formula & symmetry & method & result \\
\hline
C16H18Cs2N4O12V2 & P-1 & r²SCAN+rVV10 shifted to the HSE06 gap & n (λ = 589 nm, E at 45° to b) 1.70; n (λ = 589 nm, E at 36° to c) 1.95; refractive index for 589 nm light polarised at an angle of 29° to the a-axis 2.59 \\
Ca2Pd(PO4)2 & C2/m & r²SCAN shifted to the HSE06 gap & n (λ = 589 nm, E at 9° to c) 1.68; refractive index along the b axis at 589 nm 1.77; refractive index (589 nm, nearly ⊥ bc plane) 1.81 \\
K3V3O8 & P-3m1 & r²SCAN+U shifted to the HSE06 gap & ordinary refractive index at 589 nm 2.03; RI at 589 nm (along c) 2.04 \\
Na$_{2}$ZnSn$_{2}$S$_{6}$ & Fdd2, No. 43 & r²SCAN+rVV10 shifted to the HSE06 gap & n (E ∥ a, λ = 589 nm) 2.33; refractive index along the b axis at 589 nm 2.30; RI at 589 nm (along c) 2.29 \\
C6H6KNaO7 & P-1 & r²SCAN+rVV10 shifted to the HSE06 gap & refractive index for 589 nm light polarised at an angle of 19° to the a-axis 1.53; refractive index at 589 nm nearly normal to the ac plane 1.59; n (λ = 589 nm, E at 32° to c) 1.61 \\
RbTaOBr4 & C2 & r²SCAN+rVV10 shifted to the HSE06 gap & refractive index along the b axis at 589 nm 2.04; n(589 nm) nearly ⊥ ab 2.19; refractive index for 589 nm light polarised at an angle of 3° to the a-axis 2.24 \\
AgBi$_{2}$F$_{12}$ & P$\bar{1}$, No. 2 & r²SCAN+rVV10 shifted to the HSE06 gap & n (λ = 589 nm, E at 20° to c) 1.69; refractive index for 589 nm light polarised at an angle of 29° to the a-axis 1.75; n (λ = 589 nm, E at 44° to b) 1.79 \\
Ba6Rh2AsI3 & C2/m & r²SCAN+rVV10 shifted to the HSE06 gap & n (λ = 589 nm, E at 21° to c) 2.97; refractive index along the b axis at 589 nm 3.40; refractive index for 589 nm light polarised at an angle of 39° to the a-axis 3.44 \\